K$_{3}$TaNb$_{2}$O$_{9}$ in Cmmm, no. 65 was studied in GGA-PBE (remark: doubtful: it includes the strain energy of another functional's geometry), where its heat of formation equals -2.62 eV per atom.